r2SCAN on HSE06 geometries predicts that a nearest-neighbor Zr$_{Hf}$–N$_{i}$ pair in baddeleyite-type HfO$_2$ (charge 0, spin 1/2, about C1 symmetry, nucleus: O with 3 Hf at 2.15 to 2.24 Å and 1 Zr at 2.27 Å, 2.76 Å from the atom with the most spin) (remark: this charge is never the stable one; in a test radical the isotropic part was over 25% off the all-electron value) has an isotropic ¹⁷O hyperfine coupling a of -16.4 MHz and an axial ¹⁷O hyperfine coupling b (A∥ = a + 2b) of -5.46 MHz.

r2SCAN on HSE06 geometries predicts that a nearest-neighbor Si$_{Al}$–O$_{i}$ pair in alpha-Al$_2$O$_3$ (charge 0, spin 1/2, about C1 symmetry, nucleus: O with 3 Al at 1.85 to 2.16 Å and 2 O at 1.89 to 2.08 Å, part of the defect and with the most spin) (remark: this charge is never the stable one; in a test radical the isotropic part was over 25% off the all-electron value) has an isotropic ¹⁷O hyperfine coupling a of -99.9 MHz and an axial ¹⁷O hyperfine coupling b (A∥ = a + 2b) of -84.5 MHz.

PBEsol on HSE06 geometries gives La on Hf's site next to Ta on Hf's site in HfZrO4 [Pc] (polar orthorhombic phase, Hf and Zr in alternate (001) planes, charge -1, spin 1/2, about C1 symmetry, nucleus: O with 1 Ta at 2.14 Å, 2 Zr at 2.15 to 2.26 Å and 1 Hf at 2.26 Å, 2.14 Å from the atom with the most spin) an isotropic ¹⁷O hyperfine coupling a of 2.17 MHz, an axial ¹⁷O hyperfine coupling b (A∥ = a + 2b) of -3.53 MHz, a quadrupole coupling eQVzz/h of ¹⁷O of 0.94 MHz and a net spin on the atom (in its Voronoi cell) of 0.042 electrons.

PBEsol on HSE06 geometries predicts that Ni on Zr's site in monoclinic ZrO2 [P21/c] (charge +2, spin 1, about C1 symmetry, nucleus: O with 1 Ni at 2.00 Å and 3 Zr at 2.19 to 2.66 Å, 2.93 Å from the atom with the most spin) (remark: a lower, rearranged state exists) has an isotropic ¹⁷O hyperfine coupling a of -3.84 MHz, an axial ¹⁷O hyperfine coupling b (A∥ = a + 2b) of -7.23 MHz, a quadrupole coupling eQVzz/h of ¹⁷O of -5.17 MHz and a net spin on the atom (in its Voronoi cell) of 0.098 electrons.